Computed values

When Ti–O bond cleavage in Ti(OH)$_{2}$F-OTi(OH)$_{3}$ (a cluster model of TiO$_{2}$) by H$_{2}$O$_{2}$ in aqueous solution with the reagent's O–O bond left intact (3 extra explicit H2O, [etchant] = 1 M, incoming ligand coordinates to the metal first) is calculated with ωB97M-V/SMD//B3LYP-D4 (remark: this method missed its lab check; the metal has fewer neighbors than in many solids, so may react far more easily than its film; the metal may hold too few waters; ωB97M-V's barriers on metals are below measured ones; forms with a further bridge, which can be much lower, were left out), the gas-phase electronic energy term in the Gibbs free energy barrier ΔG‡ at 25 °C is 7.8 kJ/mol, the solvation contribution to the Gibbs free energy of activation (implicit solvent, 25 °C) is 51.6 kJ/mol, the zero-point vibrational energy (ZPVE) contribution to the Gibbs energy of activation at 25 °C is -10.1 kJ/mol and the contribution of the entropy of activation to ΔG‡ at 25 °C (−TΔS‡) is 2.7 kJ/mol. We ran ωB97M-V/SMD//B3LYP-D4 on the aqueous cleavage of the Si-Ge bond of Si(OH)F2-GeH3 (a cluster model of SiGe) by water (3 further explicit waters, in pure water, associative path) (remark: this method missed its lab check; ωB97M-V's barriers for Ge and SiGe are far above those from measured etch rates) and found that its gas-phase electronic energy term in the Gibbs free energy barrier ΔG‡ at 25 °C is 113.1 kJ/mol, its solvation contribution to the Gibbs free energy of activation (implicit solvent, 25 °C) is -85.1 kJ/mol, its zero-point vibrational energy (ZPVE) contribution to the Gibbs energy of activation at 25 °C is -0.6 kJ/mol, its ΔH‡_thermal (25 °C, excl. ZPE) is -0.8 kJ/mol and its contribution of the entropy of activation to ΔG‡ at 25 °C (−TΔS‡) is 42.9 kJ/mol.